Computed values

Within PBE0-D3(BJ)/SMD//B3LYP-D4, the breaking of the Si-N bond of Si(SiH3)2(NH2)-NHSiH3 by H3PO4 in water (silicon-rich nitride cluster model) (3 additional explicit H₂O, etchant at 1 mol L⁻¹, associative reaction path) (remark: this method missed its lab check; no saddle was found, so a constrained structure stands in for it) is found to have a Gibbs energy of the first transition state relative to the separated reactants (Si-O forms, 25 °C) of 16.3 kJ/mol and a Gibbs energy of the third transition state relative to the separated reactants (Si-N breaks, 25 °C) of -13.0 kJ/mol.

Si–O bond cleavage in SiH2(GeH3)-OH (a cluster model of SiGe) by HF2⁻ in aqueous solution (3 additional explicit H₂O, etchant at 1 mol L⁻¹, associative reaction path) was studied in ωB97M-V/SMD//B3LYP-D4 (remark: this method missed its lab check; no saddle was found, so a constrained structure stands in for it), where its Gibbs energy of the first transition state relative to the separated reactants (Si-F forms, 25 °C) equals 52.1 kJ/mol and its Gibbs energy of the third transition state relative to the separated reactants (Si-O breaks, 25 °C) equals 30.4 kJ/mol.

the aqueous cleavage of the Si-N bond of Si(NH2)2F-NHSiH3 (a cluster model of silicon nitride) by HF2⁻ with NH4⁺ (3 further explicit waters, etchant at 1 mol/L, its parts already together, associative path) was studied in r2SCAN-D4/SMD//B3LYP-D4 (remark: this method missed its lab check; in ωB97M-V/SMD it lies below a neighboring minimum, so is no barrier from that side), where its Gibbs energy of the first transition state relative to the separated reactants (Si-F forms, 25 °C) equals 18.4 kJ/mol.

the NH3-aided aqueous reaction of water with the SiGe model cluster GeH(SiH3)(OH)-SiH3 that breaks the Ge–Si bond (3 additional explicit H₂O, etchant at 1 mol L⁻¹, associative reaction path) was studied in r2SCAN-D4/SMD//B3LYP-D4 (remark: this method missed its lab check; in ωB97M-V/SMD it lies below a neighboring minimum, so is no barrier from that side), where its Gibbs energy of the first transition state relative to the separated reactants (Ge-O forms and H transfer, 25 °C) equals 35.8 kJ/mol.

Ta–O bond cleavage in TaO(OH)2-OTaO(OH)2 (a cluster model of Ta2O5) by HF2⁻ in aqueous solution (2 additional explicit water molecules, 1 M etchant, pathway in which the metal first binds the incoming group) was studied in PBE0-D3(BJ)/SMD//B3LYP-D4 (remark: this method missed its lab check; in ωB97M-V/SMD it lies below a neighboring minimum, so is no barrier from that side; includes the metal's uptake of water; the metal may hold too few waters; forms with a further bridge, which can be much lower, were left out), where its Gibbs energy of the first transition state relative to the separated reactants (Ta-F forms and H transfer, 25 °C) equals -25.8 kJ/mol.

Within r2SCAN-D4/SMD//B3LYP-D4, the cleavage of the W–O bond by H3PO4 in water for the WO2(OH)-OWO2OH cluster model of WO3 (4 additional explicit water molecules, 1 M etchant, pathway in which the metal first binds the incoming group) (remark: this method missed its lab check; the vibrations don't confirm a saddle; includes the metal's uptake of water; the metal may hold too few waters; forms with a further bridge, which can be much lower, were left out) is found to have a Gibbs energy of the first transition state relative to the separated reactants (W-O forms, 25 °C) of -21.7 kJ/mol.